Compound & Space group & Method & Result \\
\hline
monoclinic C$_6$H$_{11}$N$_9$O$_{10}$ & P2$_1$ & HSE06 & calculated least direct gap 3.60 eV; calculated band gap with spin-orbit coupling 3.54 eV \\
orthorhombic MnCuK$_2$S$_4$ & Fddd & HSE06 & calculated least direct gap 1.10 eV \\
orthorhombic Mn$_2$O$_3$F & Amm2 & r2SCAN+U & calculated least direct gap 1.18 eV \\
rhombohedral Sn$_2$EuBr$_6$ & R$\bar{3}$m & HSE06 & calculated least direct gap 1.59 eV \\